Within PET-OMat-S (machine-learned potential), the (001) surface of NiB (Cmcm) (8.9 Å film) is found to have a surface energy of 2.4 J/m².

orthorhombic FePt2Ni(110) (Pmmm, orthorhombic) (film thickness 4.3 Å) was studied in DFT-PBEsol, where its surface energy equals 2.0 J/m².

The (11-20) surface of Sr2Ag2AsPb (P-6m2) (9.4 Å film) was studied in PBE+D3(BJ), where its surface energy equals 0.9 J/m².

zinc oxide(10-10) (film thickness 8.4 Å) was studied in PBE+D3+U (remark: doubtful: it includes the strain energy of another functional's geometry), where its surface energy equals 1.2 J/m².

Within DFT-PBE, orthorhombic ZrTa2C3(001) (Immm, orthorhombic) (film thickness 9.6 Å) is found to have a surface energy of 3.7 J/m².

Within MACE-MPA-0 (machine-learned potential), the (100) surface of Ni2CuSn (Ama2) (6.4 Å film) is found to have a surface energy of 1.2 J/m².

cubic AuAgIn(110) (F-43m, cubic) (film thickness 4.5 Å) was studied in DFT-PBEsol, where its surface energy equals 0.8 J/m².

The (110) surface of MnZn (Pm-3m) (17.0 Å film) was studied in WC (remark: not the ground state; doubtful: it includes the strain energy of another functional's geometry), where its surface energy equals 1.8 J/m².

Within DFT-PBEsol, orthorhombic ordered Mg0.25Cd0.75O(010) (Amm2, orthorhombic) (film thickness 13.0 Å) is found to have a surface energy of 0.8 J/m².

Within DFT-r2SCAN, tetragonal gold dioxide(001) (I41/amd, tetragonal) (film thickness 9.5 Å) (remark: doubtful: it includes the strain energy of another functional's geometry) is found to have a surface energy of 1.5 J/m².

Within DFT-PBE, orthorhombic BiVN2F2(010) (Cmmm, orthorhombic) (film thickness 11.3 Å) is found to have a surface energy of 0.2 J/m².

Within SevenNet-0 (machine-learned potential), monoclinic Cu2NiSn(010) (P21/m, monoclinic) (film thickness 6.4 Å) is found to have a surface energy of 0.9 J/m².